Computed values

formula & space group & case & functional & remark & result \\
\hline
rocksalt germanium carbide(001) slab & - & film thickness 15.2 Å & PBEsol & - & DOS within ~0.2 eV of E_F 0.400 states/eV per atom \\
Zr2CoP & P21/m & (010) surface, 7.3 Å film & LDA & - & DOS within ~0.2 eV of E_F 0.909 states/eV per atom \\
B31 nickel monosilicide(001) slab & - & film thickness 11.2 Å & WC & - & DOS within ~0.2 eV of E_F 0.386 states/eV per atom \\
intermetallic SnCu & - & (101̄0) surface slab, t ≈ 11 Å, outermost Sn atoms replaced with Al & PBEsol & doubtful & DOS within ~0.2 eV of E_F 0.443 states/eV per atom \\
Ta₂NbCN₂(010) slab & Amm2 & film thickness 9.2 Å & r2SCAN & - & DOS within ~0.2 eV of E_F 0.425 states/eV per atom \\
intermetallic CuAu(010) slab & C2/m & film thickness 5.5 Å & PBE & - & DOS within ~0.2 eV of E_F 0.271 states/eV per atom \\
WC-type molybdenum phosphide & - & - & PBEsol & - & DOS within ~0.2 eV of E_F 0.382 states/eV per atom; average electron speed at the Fermi level 6.346 10⁵ m/s \\
2H-TaS2 & P63/mmc & sheet, 1 layer & r2SCAN & - & DOS within ~0.2 eV of E_F 0.725 states/eV per atom \\